Calculations on niobium tetrachloride (C2/m) with the Bethe-Salpeter equation (on r2SCAN's bands) yield a ΔE$_{ST}$ of 398.2 meV and a Bethe-Salpeter binding energy E$_{b}$ of the first singlet exciton of 1.406 eV.
With the Bethe-Salpeter equation (on r2SCAN's bands), we obtain for Sn(NH$_{2}$)$_{2}$F$_{2}$ (C2/m) a ΔE$_{ST}$ of 216.8 meV, a Bethe-Salpeter binding energy E$_{b}$ of the first singlet exciton of 0.831 eV and a splitting between the lowest singlet and the lowest bright exciton of 663 meV.
With the Bethe-Salpeter equation (on r2SCAN's bands), we obtain for α-CsReO4 (I41/amd) a ΔE$_{ST}$ of 590.7 meV, a Bethe-Salpeter binding energy E$_{b}$ of the first singlet exciton of 3.184 eV, a splitting between the lowest singlet and the lowest bright exciton of 386 meV and a splitting between the lowest singlet and the first non-dark singlet of 386 meV.
Calculations on Ca$_{2}$TiSiO$_{6}$ (Fm-3m) with the Bethe-Salpeter equation (on r2SCAN's bands) yield a ΔE$_{ST}$ of 111.7 meV and a Bethe-Salpeter binding energy E$_{b}$ of the first singlet exciton of 0.720 eV.